Crystal & Space group & System & Method & Remark & Result \\
\hline
cobalt monoaluminide & #221 & free-standing (100) slab, 0.71 nm thick,, 5 atomic planes thick, aluminum outermost on each side & DFT-PBEsol & this method missed its lab check on elements' work functions & work function 3.68 eV \\
CN-covered Si-terminated Mo$_{5}$Si$_{3}$(110) & - & periodic surface cell of 1.01 square nanometres & rev-vdW-DF2 & the surface itself rearranges; at best metastable in rev-vdW-DF2; may be far too high, as forms that rebuild the surface were set aside & work function of the adsorbate-covered surface at 13.9 per nm² 8.16 eV; Δq$_{Bader}$ per adsorbate (mean, negative for electron gain) at 13.9 nm⁻² -1.24 e; work function of the adsorbate-covered surface at 14.9 per nm² 8.66 eV; Δq$_{Bader}$ per adsorbate (mean, negative for electron gain) at 14.9 nm⁻² -1.28 e \\
initially bare Pt(111), after adsorbing 7.5 H per nm² & - & 0.80 nm² cell & RPBE//r2SCAN+rVV10 & r2SCAN+rVV10 missed its lab check on level shifts; r2SCAN+rVV10's magnetism here may be an artefact & work function Φ 5.26 eV; change in surface work function compared with the surface before modification -0.24 eV \\
Cl adlayer on the Mo(110) surface & - & periodic surface cell of 1.12 square nanometres & rev-vdW-DF2 & - & work function of the adsorbate-covered surface at 0.9 per nm² 4.78 eV; Δq$_{Bader}$ per adsorbate (mean, negative for electron gain) at 0.9 nm⁻² -0.60 e; work function of the adsorbate-covered surface at 3.6 per nm² 4.63 eV; Δq$_{Bader}$ per adsorbate (mean, negative for electron gain) at 3.6 nm⁻² -0.61 e; work function of the adsorbate-covered surface at 5.3 per nm² 4.61 eV; Δq$_{Bader}$ per adsorbate (mean, negative for electron gain) at 5.3 nm⁻² -0.59 e \\
copper & #225 & free-standing (111) slab, 0.62 nm thick,, 3-atomic-layer slab, ordered Cl adsorption on the top side at a coverage of 9 × 10¹⁴ atoms/cm² & RPBE on rescaled r2SCAN geometries & this method missed its lab check on elements' work functions & mean work function φ (upper and lower surfaces) 4.96 eV \\
ethylcyclopentadienyl adsorbates on iridium (211) & - & periodic surface cell of 1.82 square nanometres & rev-vdW-DF2 & - & work function of the adsorbate-covered surface at 2.2 per nm² 3.84 eV; Δq$_{Bader}$ per adsorbate (mean, negative for electron gain) at 2.2 nm⁻² -0.18 e; work function of the adsorbate-covered surface at 2.7 per nm² 3.68 eV; Δq$_{Bader}$ per adsorbate (mean, negative for electron gain) at 2.7 nm⁻² -0.23 e; work function of the adsorbate-covered surface at 3.3 per nm² 3.66 eV; Δq$_{Bader}$ per adsorbate (mean, negative for electron gain) at 3.3 nm⁻² -0.24 e \\
CuAl2 & I4/mcm & free-standing 3.96 nm thick (110) film, 37 atomic layers, both faces Al-terminated and cut 1.35 Å above the next Al layer & DFT-r2SCAN & this method missed its lab check on elements' work functions & work function 4.50 eV \\
an adlayer of atomic F on W(110) & - & 1.14 nm² cell & rev-vdW-DF2 & - & work function of the adsorbate-covered surface at 7.9 per nm² 5.60 eV; Δq$_{Bader}$ per adsorbate (mean, negative for electron gain) at 7.9 nm⁻² -0.69 e; work function of the adsorbate-covered surface at 10.5 per nm² 5.83 eV; Δq$_{Bader}$ per adsorbate (mean, negative for electron gain) at 10.5 nm⁻² -0.67 e; work function of the adsorbate-covered surface at 14.1 per nm² 6.27 eV; Δq$_{Bader}$ per adsorbate (mean, negative for electron gain) at 14.1 nm⁻² -0.65 e \\
CH$_{3}$O adsorbed on N/Ti-terminated TiN(100) & - & periodic surface cell of 1.07 square nanometres & rev-vdW-DF2 & - & work function of the adsorbate-covered surface at 5.6 per nm² 3.53 eV; Δq$_{Bader}$ per adsorbate (mean, negative for electron gain) at 5.6 nm⁻² -0.52 e; work function of the adsorbate-covered surface at 6.5 per nm² 3.52 eV; Δq$_{Bader}$ per adsorbate (mean, negative for electron gain) at 6.5 nm⁻² -0.52 e; work function of the adsorbate-covered surface at 8.4 per nm² 3.25 eV; Δq$_{Bader}$ per adsorbate (mean, negative for electron gain) at 8.4 nm⁻² -0.51 e \\
adsorbed CH$_{2}$CHCH$_{2}$ on the (0001) surface of ruthenium & - & periodic surface cell of 1.02 square nanometres & rev-vdW-DF2 & - & work function of the adsorbate-covered surface at 1.0 per nm² 4.55 eV; Δq$_{Bader}$ per adsorbate (mean, negative for electron gain) at 1.0 nm⁻² -0.41 e; work function of the adsorbate-covered surface at 2.0 per nm² 4.20 eV; Δq$_{Bader}$ per adsorbate (mean, negative for electron gain) at 2.0 nm⁻² -0.37 e; work function of the adsorbate-covered surface at 2.9 per nm² 3.92 eV; Δq$_{Bader}$ per adsorbate (mean, negative for electron gain) at 2.9 nm⁻² -0.39 e \\
initially unpassivated rhodium (100) surface with oxygen adsorbed to an areal density of 20.9 atoms/nm² & - & in-plane supercell area: 1.15 nm2 & r2SCAN+rVV10 & a rebuilt layer, which a real surface needn't reach; its electronic state is in doubt; r2SCAN+rVV10's magnetism here may be an artefact; this coverage is unstable against its neighbours, or a lower structure was missed; this method missed its lab check on level shifts & work function Φ 6.82 eV; change in surface work function compared with the surface before modification 1.62 eV \\
CH$_{3}$O adsorbed on Ni/Si-terminated NiSi(111) & - & periodic surface cell of 1.16 square nanometres & rev-vdW-DF2 & may be far too high, as forms that rebuild the surface were set aside & work function of the adsorbate-covered surface at 10.4 per nm² 3.26 eV; Δq$_{Bader}$ per adsorbate (mean, negative for electron gain) at 10.4 nm⁻² -0.82 e \\
Mo adatom on free-standing graphene with a hexavacancy (one six-membered ring missing) whose 6 rim atoms are replaced by N & - & adsorption site, 66-atom periodic sheet & r2SCAN+rVV10 & - & electron work function at the surface on the atom's side 4.01 eV \\
Si-terminated C54-TiSi$_{2}$(111) with an adlayer of CHC & - & periodic surface cell of 1.36 square nanometres & rev-vdW-DF2 & the surface itself rearranges & work function of the adsorbate-covered surface at 8.8 per nm² 4.04 eV; Δq$_{Bader}$ per adsorbate (mean, negative for electron gain) at 8.8 nm⁻² -2.06 e; work function of the adsorbate-covered surface at 11.7 per nm² 3.65 eV; Δq$_{Bader}$ per adsorbate (mean, negative for electron gain) at 11.7 nm⁻² -1.63 e \\
coherently strained Mo on V(100) & - & film thickness 1 ML & r2SCAN+rVV10 & the slab's magnetism may be an artefact & work function Φ 4.06 eV; min. distance, first deposited layer to substrate vanadium atoms 2.53 Å; average Bader charge of the first-layer atoms -0.53 e; size of the outermost atomic layer's Hirshfeld spin moment, per atom 0.58 μ_B; top-layer d-band centroid relative to the Fermi energy 0.05 eV \\
ruthenium monoaluminide & #221 & isolated [111] nanowire with a diameter of 0.44 nm, made, Al$_{3}$Ru$_{3}$ per period, 6 atoms in total & PBEsol on rescaled r2SCAN geometries & this method missed its lab check on elements' work functions & work function 4.56 eV \\
an adlayer of CHC on Co/Si-terminated CoSi2(110) & - & 1.21 nm² cell & rev-vdW-DF2 & lies above a mixture of thinner and denser layers in rev-vdW-DF2 & work function of the adsorbate-covered surface at 7.4 per nm² 4.14 eV; Δq$_{Bader}$ per adsorbate (mean, negative for electron gain) at 7.4 nm⁻² -1.28 e; work function of the adsorbate-covered surface at 8.2 per nm² 4.14 eV; Δq$_{Bader}$ per adsorbate (mean, negative for electron gain) at 8.2 nm⁻² -1.17 e \\
Cl adsorbed on clean NiAl(110), coverage 1.1 nm⁻² & - & in-plane supercell area: 0.92 nm2 & rev-vdW-DF2//r2SCAN+rVV10 & r2SCAN+rVV10 missed its lab check on level shifts & work function Φ 4.86 eV; change in surface work function compared with the surface before modification -0.03 eV \\
adsorbed CHC on the (0001) surface of cobalt & - & periodic surface cell of 0.85 square nanometres & rev-vdW-DF2 & - & work function of the adsorbate-covered surface at 1.2 per nm² 4.99 eV; Δq$_{Bader}$ per adsorbate (mean, negative for electron gain) at 1.2 nm⁻² -0.83 e; work function of the adsorbate-covered surface at 2.4 per nm² 4.76 eV; Δq$_{Bader}$ per adsorbate (mean, negative for electron gain) at 2.4 nm⁻² -0.82 e; work function of the adsorbate-covered surface at 3.5 per nm² 4.61 eV; Δq$_{Bader}$ per adsorbate (mean, negative for electron gain) at 3.5 nm⁻² -0.83 e \\
coherently strained Mg on Ta(100) & - & 3 ML & r2SCAN+rVV10 & - & work function Φ 3.67 eV; min. distance, first deposited layer to substrate tantalum atoms 2.99 Å; size of the outermost atomic layer's Hirshfeld spin moment, per atom 0.00 μ_B \\
Si-terminated IrSi(011) surface with adsorbed F atoms (lattice axes b < a < c) & - & periodic surface cell of 1.57 square nanometres & rev-vdW-DF2 & the surface itself rearranges; lies above a mixture of thinner and denser layers in rev-vdW-DF2; may be far too high, as forms that rebuild the surface were set aside & work function of the adsorbate-covered surface at 10.2 per nm² 6.97 eV; Δq$_{Bader}$ per adsorbate (mean, negative for electron gain) at 10.2 nm⁻² -0.83 e \\
titanium monosilicide & #62 & free-standing (010) slab, 1.09 nm thick,, number of atomic layers N = 6 & RPBE on rescaled r2SCAN geometries & this method missed its lab check on elements' work functions & work function 3.81 eV \\
free-standing graphene with a four-atom hole (one C and its three neighbours) & - & sheet supercell, N$_{atoms}$ = 68 & r2SCAN+rVV10 & - & work function 4.84 eV \\
MoP & P-6m2 & free-standing 1.21 nm diameter [2-1-10] nanowire, 26 atoms per repeat, as Mo13P13 & DFT-r2SCAN & this method missed its lab check on elements' work functions; magnetic here, unlike the bulk, perhaps spuriously & work function 4.51 eV \\